First-principles data

[DFT-r2SCAN] C on Si's site with added H near the interface of nitrided SiO2 on 4H-SiC(11-20), 0.9 Å into the 4H-SiC from interface 1 (remark: one site in one model; the passivant doesn't stay bonded at the defect; not checked against measurements): detachment energy of hydrogen as a free atom, with the charge state staying at +1 = 4.75 eV, detachment energy of hydrogen as a free atom, with the charge state staying at 0 = 2.78 eV, Eb(H) (free-atom reference, EF = EV of 4H-SiC, positive if bound) = 4.54 eV, H binding energy Eb (free-atom reference, positive if bound, EF at 4H-SiC midgap) = 3.24 eV
[DFT-HSE06] gallium dangling bond back-bonded to three N atoms with an H atom added, near the interface of Si₃N₄ on the polar faces of GaN, 0.6 Å into the GaN from interface 1, the Ga face, (0001), of GaN against Si3N4 (remark: one site in one model; a lower structure may be missing; the passivant doesn't stay bonded at the defect; the defect moves or rebonds away from this site; not checked against measurements): energy released on binding a free H atom with the Fermi level at the bottom of the GaN conduction band = 3.32 eV
[DFT-r2SCAN] near-interface V_O–H complex for SiO₂ on Si₀.₇₅Ge₀.₂₅(001) pseudomorphically strained to Si, 1.8 Å into the amorphous SiO2 from interface 1 (remark: one site in one model; its depth differs with its charge; not checked against measurements): detachment energy of hydrogen as a free atom, with the charge state staying at 0 = 1.75 eV, binding energy relative to an isolated H atom with the Fermi level at midgap of Si₀.₇₅Ge₀.₂₅ (positive = bound) = 1.75 eV, energy released on binding a free H atom with the Fermi level at the bottom of the Si₀.₇₅Ge₀.₂₅ conduction band = 1.78 eV
[DFT-HSE06] O vacancy with added H near the amorphous Hf₀.₅Zr₀.₅O₂/amorphous SiO₂ interface, 1.2 Å into the amorphous Hf0.5Zr0.5O2 from interface 1 (remark: one site in one model; not checked against measurements): detachment energy of hydrogen as a free atom, with the charge state staying at +1 = 3.62 eV, binding energy with respect to atomic H (positive = exothermic binding) at EF = EC of amorphous Hf₀.₅Zr₀.₅O₂ = 2.07 eV
[DFT-r2SCAN] gallium dangling bond back-bonded to three N atoms with an H atom added, near the interface of SiO₂ on the polar faces of GaN, 0.6 Å into the GaN from interface 1, the Ga face, (0001), of GaN against SiO2 (remark: one site in one model; a lower structure may be missing; a form with H as a separate proton is probably lower; not checked against measurements): detachment energy of hydrogen as a free atom, with the charge state staying at 0 = 3.34 eV, energy released on binding a free H atom when EF lies at the top of the GaN valence band = 1.10 eV
[HISS] substitutional C on an O site with added H near the amorphous SiO₂/amorphous InGaZnO₄ interface, 1.2 Å into the amorphous SiO2 from interface 1 (remark: one site in one model; includes a wider rearrangement of the stack; an unsure charge correction; its depth differs with its charge; the passivant doesn't stay bonded at the defect; not checked against measurements): energy required to remove the H atom to a free atom, with the Fermi level at the VBM of amorphous InGaZnO₄ = 5.53 eV
[HISS] substitutional C on an O site with added H near the amorphous HfO₂/amorphous InGaZnO₄ interface, 6.7 Å into the amorphous InGaZnO4 from interface 1 (remark: one site in one model; includes a wider rearrangement of the stack; the passivant doesn't stay bonded at the defect; not checked against measurements): detachment energy of hydrogen as a free atom, with the charge state staying at +2 = 2.59 eV
[DFT-r2SCAN] amorphous Al₂O₃/bixbyite In₂O₃(001) heterostructure containing a near-interface C_O center with extra H, 2.5 Å into the bixbyite In2O3 from interface 1 (remark: one site in one model; includes a wider rearrangement of the stack; not checked against measurements): detachment energy of hydrogen as a free atom, with the charge state staying at +2 = 1.35 eV
[HISS] O on N's site with added H near the interface of Al2O3 on GaN(0001), 4.1 Å into the GaN from interface 1, the Ga face, (0001), of GaN against Al2O3 (remark: one site in one model; the passivant doesn't stay bonded at the defect; not checked against measurements): energy released on binding a free H atom with the Fermi level at the bottom of the GaN conduction band = 1.97 eV
[DFT-HSE06] substitutional Fe on an In site with added H near the amorphous HfO₂/amorphous In₂O₃ interface, 3.0 Å into the amorphous In2O3 from interface 1 (remark: one site in one model; includes a wider rearrangement of the stack; not checked against measurements): detachment energy of hydrogen as a free atom, with the charge state staying at +4 = 6.08 eV, detachment energy of hydrogen as a free atom, with the charge state staying at +3 = 4.49 eV, detachment energy of hydrogen as a free atom, with the charge state staying at +2 = 4.20 eV, energy required to remove the H atom to a free atom, with the Fermi level at the VBM of amorphous In₂O₃ = 5.68 eV, binding energy Eb referenced to an isolated H atom, positive for a bound state, for the Fermi level at the middle of the amorphous In₂O₃ band gap = 4.66 eV
[DFT-HSE06] O vacancy with added H near the amorphous La₂O₃/amorphous SiO₂ interface, 6.0 Å into the amorphous SiO2 from interface 1 (remark: one site in one model; the passivant doesn't stay bonded at the defect; includes a wider rearrangement of the stack; its depth differs with its charge; not checked against measurements): energy required to remove the H atom to a free atom, with the Fermi level at the VBM of amorphous La₂O₃ = 7.04 eV
[HISS] Si on As's site with added H near the interface of Al2O3 on As-terminated In0.5Ga0.5As(001), 3.8 Å into the In0.5Ga0.5As from interface 1, the upper As-terminated (001) face of In0.5Ga0.5As against Al2O3 (remark: one site in one model; not checked against measurements): energy released on binding a free H atom when EF lies at the top of the In₀.₅Ga₀.₅As valence band = 2.83 eV, binding energy relative to an isolated H atom with the Fermi level at midgap of In₀.₅Ga₀.₅As (positive = bound) = 2.41 eV, energy released on binding a free H atom with the Fermi level at the bottom of the In₀.₅Ga₀.₅As conduction band = 1.99 eV